DFT results

Crystal	Space group	Case	Theory	Remark	Energy of substitution [eV]
Bi4As2S3	P-3m1, trigonal	Te_{As} center, site fraction 1/8	SCAN	doubtful: it includes the strain energy of another functional's geometry	0.10